First-principles data

## GdSH [P-6m2]
PBEsol+SOC results
orientationally averaged effective hole mass (harmonic average): 0.152 mₑ
largest atomic spin magnetic moment: 6.761 μ_B
max. abs. orbital moment on a single atom: 0.018 μ_B

## rhombohedral aluminum carbide [#166]
r²SCAN results
orientationally averaged effective hole mass (harmonic average): 0.751 mₑ

## C₂₀H₂₄N₄O₁₀ [#2], at 1.5 GPa
HSE06+D3 results
remark: doubtful
orientationally averaged effective hole mass (harmonic average): 4.693 mₑ

## demicheleite-(Cl) (bismuth sulfochloride)
rev-vdW-DF2 results
orientationally averaged effective hole mass (harmonic average): 0.748 mₑ

## Au1 Cl4 Ga1 [#82]
r²SCAN results
remark: doubtful
orientationally averaged effective hole mass (harmonic average): 4.528 mₑ

## Ge1 Pd1 S2 Se1 [#12], +0.75% biaxial strain in the (010) plane
rev-vdW-DF2 results
orientationally averaged effective hole mass (harmonic average): 1.251 mₑ
strain energy: 0.201 meV per atom
average of the two in-plane principal stresses (tension taken as positive): 0.289 GPa

## SnGe4Se4Te [R3m]
r2SCAN+rVV10 results
orientationally averaged effective hole mass (harmonic average): 0.373 mₑ

## C14H4Br10 [P-1]
rVV10 results
orientationally averaged effective hole mass (harmonic average): 2.230 mₑ

## C₈H₇SbSe₂ [#4]
r2SCAN+rVV10 results
orientationally averaged effective hole mass (harmonic average): 1.902 mₑ

## ordered Sr₀.₅Ca₀.₅Ti₂O₅ [#1]
r²SCAN results
remark: doubtful
orientationally averaged effective hole mass (harmonic average): 3.779 mₑ

## brookite TiO2 [Pbca], +1.5% biaxial strain in the (001) plane
GFN1-xTB (tight binding) results
orientationally averaged effective hole mass (harmonic average): 3.138 mₑ
strain energy: 3.657 meV per atom
average of the two in-plane principal stresses (tension taken as positive): 3.977 GPa
lab value: unstrained TiO2 (anatase, I41/amd): hole mass = 0.8 m_e (298 K)

## Br2 Ca1 Cl1 Na1 [#63]
PBEsol results
orientationally averaged effective hole mass (harmonic average): 1.287 mₑ
Hill shear modulus: 8.25 GPa
VRH Young's modulus: 22.12 GPa
Hill-averaged Poisson ratio: 0.341
longitudinal acoustic velocity (polycrystalline average): 3.282 km/s

## Ag2 Ge1 S3 [#9], +1.5% biaxial strain in the (001) plane
r²SCAN results
orientationally averaged effective hole mass (harmonic average): 0.590 mₑ
strain energy: 2.490 meV per atom
average of the two in-plane principal stresses (tension taken as positive): 1.270 GPa

## C2Cl3N [Cmc21], at 3 GPa
LDA results
orientationally averaged effective hole mass (harmonic average): 1.469 mₑ

## N12 P6 S1 Zn4 [#217], -4.5% uniaxial strain along [111]
HSE06 results
remark: doubtful
orientationally averaged effective hole mass (harmonic average): 1.889 mₑ

## KH2PO3Te [Cm]
r²SCAN results
remark: doubtful
orientationally averaged effective hole mass (harmonic average): 1.730 mₑ

## InAl5N6 [P3m1]
PBEsol results
orientationally averaged effective hole mass (harmonic average): 0.778 mₑ

## Cl1 S1 Y1 [#59]
LDA results
remark: doubtful
orientationally averaged effective hole mass (harmonic average): 0.481 mₑ

## Ca2Al2Te5 [P-3m1]
LDA results
orientationally averaged effective hole mass (harmonic average): 0.412 mₑ

## AlGaTe2 [Cm], +3% biaxial strain in the (001) plane, other dimensions held
r2SCAN+D3(BJ) results
orientationally averaged effective hole mass (harmonic average): 0.311 mₑ
strain energy: 15.26 meV per atom
average of the two in-plane principal stresses (tension taken as positive): 2.472 GPa

## Ag1 Hg1 K1 S2 [#12], +1.5% biaxial strain in the (010) plane
PBEsol results
remark: doubtful
orientationally averaged effective hole mass (harmonic average): 0.214 mₑ

## Br1 P1 Po1 [#156]
r2SCAN+D3(BJ) results
orientationally averaged effective hole mass (harmonic average): 0.186 mₑ
Hill shear modulus: 21.91 GPa
VRH Young's modulus: 52.65 GPa
elastic stiffness coefficient c11: 81.57 GPa
elastic stiffness coefficient c12: 21.94 GPa

## alpha-nitrogen (N)
LDA results
remark: doubtful
orientationally averaged effective hole mass (harmonic average): 5.896 mₑ

## Na1 Nb1 O6 W1 [#113], +0.5% biaxial strain in the (001) plane
r²SCAN results
orientationally averaged effective hole mass (harmonic average): 3.639 mₑ
strain energy: 0.480 meV per atom
average of the two in-plane principal stresses (tension taken as positive): 1.484 GPa